Computed values

Crystal	Space group	System	Functional	Remark	Result
K$_3$AlP$_2$	Ibam	-	AM05	-	theoretical direct gap E$_g$,dir 0.972 eV
InAl$_2$Ga$_4$P$_4$Sb$_3$	Cm	-	PET-OMat-S+D3(BJ) (machine-learned potential)	-	average volume per atom 24 Å^3/atom
Nb3RuMo4	P4/mmm	-	PBEsol	-	wavenumber of the lowest-lying optical phonon at the Brillouin zone centre (negative if imaginary) 68.08 cm^-1
CsK$_2$Sb	Fm$\bar{3}$m	-3% (001) biaxial strain	BEEF-vdW	-	average volume per atom 42 Å^3/atom
Zr$_3$PtS$_4$Se$_2$Te$_2$	P1	-	PET-OMat-S+D3(BJ) (machine-learned potential)	without LO-TO splitting	top zone-centre optical mode 328 cm^-1
Sr4SbPBr2	I-4m2	under 4 GPa pressure	PBEsol	doubtful	average high-frequency dielectric constant 8.022; polarization-averaged long-wavelength refractive index 2.832
AgAlIn$_2$	Amm2	-	r2SCAN+SOC	-	average volume per atom 22 Å^3/atom
Zn2Cu3Ge	R-3m	-	r2SCAN	-	near-Fermi-level density of states (DOS, window half-width ≈ 0.2 eV) 0.261 states/eV per atom; Drude plasma energy ħω_p averaged over directions 6.416 eV; in-plane Drude plasma frequency 6.418 eV; ω$_p$ ∥ c 6.412 eV; orientationally averaged ρλ figure of merit 11.69 10⁻¹⁶ Ω m²; ab-plane ρ × λ 11.84 10⁻¹⁶ Ω m²
BeHg3S4	P-43m	-	PET-OMat-S (machine-learned potential)	-	G$_H$ 23.01 GPa; modulus of elasticity (Hill average) 60.89 GPa; elastic tensor component C$_{11}$ 76.45 GPa; elastic tensor component C$_{12}$ 47.76 GPa; elastic tensor component C$_{44}$ 31.59 GPa; highest phonon frequency at q = 0 for the cell used in the calculation 456.2 cm^-1
WTi$_2$C$_3$	Cm	-	BEEF-vdW	doubtful: it includes the strain energy of another functional's geometry	E$_{form}$ -0.2 eV atom⁻¹
CaIn2Te4	Cccm	-	PBEsol	-	average volume per atom 33 Å^3/atom
Au$_3$In	Pmmn	uniaxial [001] strain of -3%	HSE06	-	wavenumber of the lowest-lying optical phonon at the Brillouin zone centre (negative if imaginary) 49.72 cm^-1